Calculated properties

At the r²SCAN level, Y₂Mo₃Si₄(010) (P2₁/c, no. 14) (YMo-terminated, with Si beneath) shows a surface energy of 2.12 J/m2.
At the r²SCAN level, LiRuO₂(010) (Pnnm, no. 58) (terminated by a half-occupied layer of O, with LiRu beneath) shows a surface energy of 1.85 J/m2.
According to r²SCAN, the (010) surface of CuSi2P3 (Cc) (ending in CuSiP2 over Si2P2) has a surface energy of 0.94 J/m2.
According to r²SCAN+U, 4H-Ba₀.₅Sr₀.₅MnO₃(101̄2) (terminated by a half-occupied layer of O, with Mn beneath) has a surface energy of 1.27 J/m2.
At the r²SCAN level, LuMoO₄Br(001) (P1̄, no. 2) (O-terminated, with Br and Mo beneath) shows a surface energy of 0.46 J/m2.
According to r²SCAN+rVV10, TaS₄(010) (C2/c, no. 15) (S-terminated, with 2 S beneath) has a surface energy of 0.16 J/m2.
At the r²SCAN level, the (100) surface of CsDyMo2O8 (P2/c) (ending in half a plane of Cs over O) shows a surface energy of 0.20 J/m2.
According to r²SCAN, Ta₂FeB₂(100) (P4/mbm, no. 127) (terminated by a half-occupied layer of Fe, with B beneath) has a surface energy of 3.53 J/m2.